Calculated properties

r²SCAN predicts that GaRhGe2 [Cmcm, #63] has an absorptive part of the interband relative permittivity at 0.5 eV of 27, an absorptive part of the interband relative permittivity at 0.75 eV of 25, an absorptive part of the interband relative permittivity at 1 eV of 29, an absorptive part of the interband relative permittivity at 1.25 eV of 30, an absorptive part of the interband relative permittivity at 1.5 eV of 34 and an absorptive part of the interband relative permittivity at 2 eV of 27. r²SCAN predicts that RuCrNb2 [Fm-3m, #225] has a shear elastic modulus of 95.4 GPa, an E-modulus of 252 GPa, a Poisson coefficient of 0.32, a mass density of 9.23 g/cm^3, a bulk modulus B of 238 GPa and a universal anisotropic index of 0.86. r²SCAN gives AuTiSc2N [P4/mmm, #123] a N_3d(EF) of Sc in states/(eV·Sc atom) of 0.54, a N_3d(EF) of Ti in states/(eV·Ti atom) of 1.07, a N_5d(EF) of Au in states/(eV·Au atom) of 0.10 and a N_2p(EF) of N in states/(eV·N atom) of 0.033. r2SCAN+rVV10 predicts that Sn3MgBr2Cl6 [C2/m, #12] has a dNN(Mg–Cl) of 2.49 Å, a dNN(Sn–Cl) of 2.84 Å and a dNN(Sn–Br) of 2.92 Å.